We ran rev-vdW-DF2//r2SCAN+rVV10 on the reaction 1/2 N2(g) → N(surface) on Cu(110) surface carrying 16.7 adsorbed nitrogen atoms per nm², with no termination before adsorption (surface area of 0.72 nm² per cell) (remark: r2SCAN+rVV10 missed its lab check; a rebuilt layer, which a real surface needn't reach; the slab may be too thin) and found that its mean ΔE_rxn from zero up to this coverage is 0.90 eV and its incremental reaction energy, averaged from 11.2 per nm² up to this coverage is 1.24 eV.

We ran r2SCAN+rVV10 on the reaction Cl(g) → Cl(surface) on Ir(111), with a quarter layer of O in fcc hollows (2×2), after adsorbing 7.9 Cl per nm² (surface area of 1.02 nm² per cell) (remark: this method missed its lab check) and found that its mean ΔE_rxn from zero up to this coverage is -2.72 eV.

When the reaction HF(g) → HF(surface, split or whole) on hydroxylated α-phase Al2O3(0001) with 15.3 bridging OH per nm², after adsorbing 2.9 HF per nm² (surface area of 1.37 nm² per cell) is calculated with rev-vdW-DF2//r2SCAN+rVV10 (remark: not checked against measurements; a rebuilt layer, which a real surface needn't reach), the mean ΔE_rxn from zero up to this coverage is -1.28 eV and the incremental reaction energy, averaged from 1.5 per nm² up to this coverage is -1.26 eV.

When the reaction O(surface) + F2(g) → 2 F(surface) + 1/2 O2(g) on restructured pre-fluorinated m-ZrO2(-111) carrying F, after O-to-F exchange of 2.3 O nm⁻² at 2 F per O removed (surface area of 1.33 nm² per cell) is calculated with rev-vdW-DF2//r2SCAN+rVV10 (remark: not checked against measurements; a rebuilt layer, which a real surface needn't reach), the mean ΔE_rxn from zero up to this coverage is -4.22 eV.

We ran HSE06//r2SCAN+rVV10 on the reaction S(surface) + HF(g) + 1/2 H2(g) → F(surface) + H2S(g) on F-doped monolayer MoS2, F substituting for S at 8.6 nm⁻² (surface area of 1.40 nm² per cell) (remark: not checked against measurements; a rebuilt layer, which a real surface needn't reach) and found that its mean ΔE_rxn from zero up to this coverage is 1.44 eV and its incremental reaction energy, averaged from 5.7 per nm² up to this coverage is 0.99 eV.

When the reaction O(surface) + 2 HF(g) → 2 F(surface) + H2O(g) on fluorinated wurtzite ZnO(0001), with 5.6 bridging F per nm², after replacing 5.5 O per nm² by 2 F each (1.08 nm² cell) is calculated with rev-vdW-DF2//r2SCAN+rVV10 (remark: not checked against measurements; the polar slab has an unscreened field), the mean ΔE_rxn from zero up to this coverage is -1.46 eV and the incremental reaction energy, averaged from 3.7 per nm² up to this coverage is -1.46 eV.

When the reaction HF(g) → HF(surface, split or whole) on hydroxylated (-111) surface of monoclinic HfO2 (2.3 μ1-OH and 2.3 bridging OH per nm²) with 4.6 HF per nm² adsorbed (surface area of 1.31 nm² per cell) is calculated with HSE06//r2SCAN+rVV10 (remark: not checked against measurements; a rebuilt layer, which a real surface needn't reach), the mean ΔE_rxn from zero up to this coverage is -1.55 eV and the incremental reaction energy, averaged from 3.1 per nm² up to this coverage is -1.47 eV.

When the reaction HF(g) → F(surface) + 1/2 H2(g) on Mo(100) surface carrying 2.5 adsorbed fluorine atoms per nm², with no termination before adsorption (surface area of 0.79 nm² per cell) is calculated with RPBE//r2SCAN+rVV10 (remark: r2SCAN+rVV10 missed its lab check; a rebuilt layer, which a real surface needn't reach; r2SCAN+rVV10's magnetism here may be an artefact), the mean ΔE_rxn from zero up to this coverage is -1.31 eV.

We ran r2SCAN+rVV10 on the reaction H(surface) + HF(g) → F(surface) + H2(g) on Si0.5Ge0.5(100)-(2×1) with one H per dimer atom, after substituting F for 6.5 H per nm² (surface area of 1.23 nm² per cell) (remark: this method missed its lab check on metals; a rebuilt layer, which a real surface needn't reach; one random arrangement of the alloy) and found that its mean ΔE_rxn from zero up to this coverage is -0.80 eV and its incremental reaction energy, averaged from 4.9 per nm² up to this coverage is -0.67 eV.

When the reaction 1/2 F2(g) → F(surface) on RuAl(110) slab, initially bare, with F surface coverage of 12.0 atoms per square nanometre (surface area of 1.00 nm² per cell) is calculated with r2SCAN+rVV10 (remark: this method missed its lab check; a rebuilt layer, which a real surface needn't reach; r2SCAN+rVV10's magnetism here may be an artefact), the mean ΔE_rxn from zero up to this coverage is -4.31 eV and the incremental reaction energy, averaged from 8.0 per nm² up to this coverage is -4.43 eV.

When the reaction HCl(g) → Cl(surface) + 1/2 H2(g) on Si(100) slab with Cl surface coverage of 1.7 atoms per square nanometre, built from the bare p(2×2) surface with buckled dimers (surface area of 1.18 nm² per cell) is calculated with r2SCAN+rVV10 (remark: this method missed its lab check on metals), the mean ΔE_rxn from zero up to this coverage is -1.87 eV.

When the reaction HF(g) → HF(surface, split or whole) on initially bare GaN(10-10), after adsorbing 3.0 HF per nm² (0.99 nm² cell) is calculated with rev-vdW-DF2//r2SCAN+rVV10 (remark: not checked against measurements), the mean ΔE_rxn from zero up to this coverage is -2.62 eV and the incremental reaction energy, averaged from 2.0 per nm² up to this coverage is -2.36 eV.

When the reaction N(surface) + 3/2 Cl2(g) → 3 Cl(surface) + 1/2 N2(g) on restructured bare (0001)-oriented beta-Si3N4 surface after exchanging 0.7 × 10¹⁴ N atoms/cm² for 3 Cl apiece (surface area of 1.50 nm² per cell) is calculated with RPBE//r2SCAN+rVV10 (remark: not checked against measurements; a rebuilt layer, which a real surface needn't reach; its edge-sharing tetrahedra may be unusually reactive), the mean ΔE_rxn from zero up to this coverage is -7.20 eV.

We ran RPBE//r2SCAN+rVV10 on the reaction Cl(g) → Cl(surface) on (010) surface of NiSi (indexed in Pnma with b as the shortest axis), initially clean, following adsorption of 14.2 chlorine atoms per nm² (surface area of 1.13 nm² per cell) (remark: not checked against measurements; a rebuilt layer, which a real surface needn't reach; the starting surface has a lower form) and found that its mean ΔE_rxn from zero up to this coverage is -2.62 eV.

We ran RPBE//r2SCAN+rVV10 on the reaction OH(surface) + 1/2 Cl2(g) → Cl(surface) + 1/2 O2(g) + 1/2 H2(g) on hydroxylated rutile SnO2(110), with 4.7 terminal OH and 4.7 bridging OH per nm², after replacing 0.8 OH per nm² by Cl (1.29 nm² cell) (remark: not checked against measurements; sensitive to the slab's thickness) and found that its mean ΔE_rxn from zero up to this coverage is 1.16 eV.

We ran r2SCAN+rVV10 on the reaction HI(g) → I(surface) + 1/2 H2(g) on NiAl(110) slab, initially bare, with I surface coverage of 1.1 atoms per square nanometre (surface area of 0.92 nm² per cell) (remark: this method missed its lab check) and found that its mean ΔE_rxn from zero up to this coverage is -1.77 eV.

When the reaction HF(g) → F(surface) + 1/2 H2(g) on TiN(111), with a full layer of O in the places of the next N, after adsorbing 6.5 F per nm² (surface area of 0.93 nm² per cell) is calculated with r2SCAN+rVV10 (remark: not checked against measurements; a rebuilt layer, which a real surface needn't reach), the mean ΔE_rxn from zero up to this coverage is -1.00 eV.

When the reaction S(g) → S(surface) on Ru(0001) surface carrying 5.3 adsorbed sulfur atoms per nm², with no termination before adsorption (surface area of 0.76 nm² per cell) is calculated with r2SCAN+rVV10 (remark: this method missed its lab check), the mean ΔE_rxn from zero up to this coverage is -5.92 eV.

We ran HSE06//r2SCAN+rVV10 on the reaction F(g) → F(surface) on Ge(100) slab with F surface coverage of 4.7 atoms per square nanometre, built from the bare p(2×2) surface with buckled dimers (surface area of 1.28 nm² per cell) (remark: r2SCAN+rVV10 missed its lab check on metals) and found that its mean ΔE_rxn from zero up to this coverage is -4.43 eV.

We ran r2SCAN+rVV10 on the reaction HF(g) → HF(surface, split or whole) on AlN(10-10), with one OH on each top Al and one H on each top N, after adsorbing 6.5 HF per nm² (0.93 nm² cell) (remark: not checked against measurements; a rebuilt layer, which a real surface needn't reach; the starting surface has a lower form) and found that its mean ΔE_rxn from zero up to this coverage is -2.16 eV and its incremental reaction energy, averaged from 4.3 per nm² up to this coverage is -1.76 eV.

When the reaction 1/2 Cl2(g) → Cl(surface) on GaAs(110) slab, initially bare, with Cl surface coverage of 17.7 atoms per square nanometre (surface area of 1.35 nm² per cell) is calculated with r2SCAN+rVV10 (remark: this method missed its lab check on metals; a rebuilt layer, which a real surface needn't reach), the mean ΔE_rxn from zero up to this coverage is -1.50 eV and the incremental reaction energy, averaged from 13.3 per nm² up to this coverage is -1.20 eV.

When the reaction O(g) → O(surface) on Al(110) surface carrying 6.7 adsorbed oxygen atoms per nm², with no termination before adsorption (surface area of 0.90 nm² per cell) is calculated with rev-vdW-DF2//r2SCAN+rVV10 (remark: r2SCAN+rVV10 missed its lab check; a rebuilt layer, which a real surface needn't reach), the mean ΔE_rxn from zero up to this coverage is -7.69 eV.

When the reaction O(surface) + H2S(g) → S(surface) + H2O(g) on initially bare bixbyite In2O3(111), after replacing 10.1 O per nm² by S (1.78 nm² cell) is calculated with r2SCAN+rVV10 (remark: not checked against measurements; a rebuilt layer, which a real surface needn't reach), the mean ΔE_rxn from zero up to this coverage is -0.58 eV and the incremental reaction energy, averaged from 6.8 per nm² up to this coverage is -0.11 eV.

We ran rev-vdW-DF2//r2SCAN+rVV10 on the reaction OH(surface) + HF(g) → F(surface) + H2O(g) on α-cristobalite SiO2(101) bearing 4.9 single silanols per nm², after substitution of 0.6 OH per nm² by F (surface area of 1.63 nm² per cell) (remark: not checked against measurements) and found that its mean ΔE_rxn from zero up to this coverage is -0.31 eV.

We ran r2SCAN+rVV10 on the reaction HF(g) → HF(surface, split or whole) on rearranged hydroxylated h-La2O3(0001) (OH-terminated) + 6.7 adsorbed HF/nm² (surface area of 1.20 nm² per cell) (remark: not checked against measurements; a rebuilt layer, which a real surface needn't reach) and found that its mean ΔE_rxn from zero up to this coverage is -2.02 eV and its incremental reaction energy, averaged from 5.0 per nm² up to this coverage is -1.64 eV.

When the reaction Cl(g) → Cl(surface) on (100) face of cubic TaN carrying 15.6 adsorbed chlorine atoms per nm², with no adsorbates beforehand (surface area of 0.77 nm² per cell) is calculated with RPBE//r2SCAN+rVV10 (remark: not checked against measurements; a rebuilt layer, which a real surface needn't reach; r2SCAN+rVV10's magnetism here may be an artefact; the slab may be too thin; the starting surface has a lower form), the mean ΔE_rxn from zero up to this coverage is -3.18 eV.

When the reaction HCl(g) → Cl(surface) + 1/2 H2(g) on W(110) surface carrying 1.2 adsorbed chlorine atoms per nm², with no termination before adsorption (surface area of 0.85 nm² per cell) is calculated with RPBE//r2SCAN+rVV10 (remark: r2SCAN+rVV10 missed its lab check), the mean ΔE_rxn from zero up to this coverage is -1.44 eV.

When the reaction O(surface) + F2(g) → 2 F(surface) + 1/2 O2(g) on restructured bare (010)-oriented beta-Ga2O3 surface after exchanging 0.7 × 10¹⁴ O atoms/cm² for 2 F apiece (surface area of 1.37 nm² per cell) is calculated with rev-vdW-DF2//r2SCAN+rVV10 (remark: not checked against measurements; a rebuilt layer, which a real surface needn't reach), the mean ΔE_rxn from zero up to this coverage is -5.02 eV.

We ran RPBE//r2SCAN+rVV10 on the reaction OH(surface) + 1/2 Br2(g) → Br(surface) + 1/2 O2(g) + 1/2 H2(g) on Br-substituted, OH-terminated amorphous InGaZnO4 (rearranged, 1.7 OH nm⁻² replaced) (surface area of 1.16 nm² per cell) (remark: not checked against measurements; one patch of a glass that a learned potential made) and found that its mean ΔE_rxn from zero up to this coverage is 1.03 eV.

We ran RPBE//r2SCAN+rVV10 on the reaction O(surface) + 2 HBr(g) → 2 Br(surface) + H2O(g) on initially clean anatase TiO2(101) after substitution of 1.7 O atoms per nm², each by 2 Br (surface area of 1.16 nm² per cell) (remark: not checked against measurements) and found that its mean ΔE_rxn from zero up to this coverage is -0.33 eV and its incremental reaction energy, averaged from 0.9 per nm² up to this coverage is -0.32 eV.